First-principles data

crystal  symmetry  system  functional  remark  result
In5AlP4Bi2  No. 156  -  DFT (PBEsol)  -  stiffness matrix element C33 89.32 GPa; stiffness matrix element C44 12.81 GPa; Poisson's ratio from the Hill-averaged bulk and shear moduli 0.355; polycrystalline longitudinal sound velocity 3.677 km/s; polycrystalline shear wave velocity 1.743 km/s; θD^el 191.9 K
Ag2Au  No. 139  on the lattice of Pd2Au  DFT (PBEsol)  without LO-TO splitting  ω_max(Γ) 203 1/cm
Cs2MgH4  No. 139  -1.6% uniaxial strain along [100]  DFT (r2SCAN)  without LO-TO splitting  ω_max(Γ) 1048 1/cm
MgCd4S2Se3  No. 44  -  PET-OMat-S (machine-learned potential)  without LO-TO splitting  ω_max(Γ) 313 1/cm